Computed values

formula, system, functional, remark, Bader atomic charge Q of the attacked yttrium centre [e], partial charge (Bader) on the leaving O [e]
a-Y2O3, "reaction Y-O + H2 → Y-H + H-O of one molecule with one Y-O bond, reacting Y–O bond of 2.32 Å, one selected for a low-lying TS, attacked Y 6-fold coordinated by O, leaving O with 3 Y neighbours at 96° and 131° to the bond, molecule not yet present", r2SCAN+rVV10, a learned potential made the glass, 2.19, -1.45